Q: What does r²SCAN on r²SCAN+rVV10 geometries give for one CO2 molecule in hybrid organosilica glass (SiCOH) with CH2 substituted for one in four bridging oxygens (simulation cell Si32C16O48H32) (at one cell's bottleneck, in a ring of 8 Si, 2 C and 6 O atoms, centred 2.06 Å from the nearest atom of the undisturbed glass, closest contact C to H 2.25 Å) (remark: not checked against measurements; the glass is a bond-switching model)?
A: The permeation barrier (highest point on the lowest-barrier path through the glass, relative to the free gas) is 0.85 eV and the migration barrier from the lowest-energy site to the highest saddle point on the most favorable path through the glass is 1.08 eV.